1. CaRhSiN [P4/nmm]: r2SCAN+D3(BJ) density of states within about 0.2 eV of the Fermi energy 0.168 states/eV per atom